Computed values

Ir1 Mg1 Mo1 Ru1 (space group F-43m, cubic) by DFT-r2SCAN => cell volume per atom 14.7 Å³/atom
LaAgMgIn4 (space group P4/mmm) by DFT-PBEsol => cell volume per atom 24.6 Å³/atom
B4 C1 O4 (space group I-4, tetragonal), pressurized to 2.5 GPa by DFT-PBEsol (remark: without LO-TO splitting) => maximum zone-center phonon frequency (no LO-TO splitting) 1171 1/cm
InSiP (space group R3m) by DFT-HSE06 => calculated band-gap energy 1.51 eV
Ni2 Pb1 Sc1 (space group Fm-3m, cubic) by rMS-RPBEl => density of electronic states g(E) within roughly 0.2 eV on either side of the Fermi level 0.604 states/eV per atom, ⟨vF⟩ 4.196 10⁵ m/s
In1 Sb2 Zn2 (space group P-3m1, trigonal) by PET-OMat-S (machine-learned potential) => formation energy from the elements -0.01 eV per atom
As2 S1 Se2 (space group R-3m, rhombohedral), +3% (0001) biaxial strain by rVV10 (remark: without LO-TO splitting) => maximum zone-center phonon frequency (no LO-TO splitting) 231 1/cm
O4 Sn1 Ti1 (space group Cmmm, orthorhombic) by DFT-HSE06 => cell volume per atom 11.2 Å³/atom
Ca1 Mg1 Se2 (space group R-3m, rhombohedral) by DFT-PBEsol => formation energy from the elements -1.64 eV per atom
Ge1 Hf2 (space group I4/mcm, tetragonal) by mBEEF => density of electronic states g(E) within roughly 0.2 eV on either side of the Fermi level 0.390 states/eV per atom
In1 O6 Sc1 W1 (space group P-31c, trigonal) by DFT-HSE06 => calculated direct band gap 4.277 eV
Ti2NbC (space group C2/m) by HISS (remark: without LO-TO splitting) => maximum zone-center phonon frequency (no LO-TO splitting) 672 1/cm